At the hybrid DFT (HSE06) level, Er_Sc in monoclinic ordered Sc0.125Al0.875N (Cm, monoclinic) (alloy with an ordered atomic arrangement) shows a minimum Er–N interatomic distance in charge state +1 of 2.11 Å, a displacement of Er from the lattice site in charge state +1 of 0.13 Å, a minimum Er–N interatomic distance in charge state 0 of 2.13 Å and a displacement of Er from the lattice site in charge state 0 of 0.00 Å.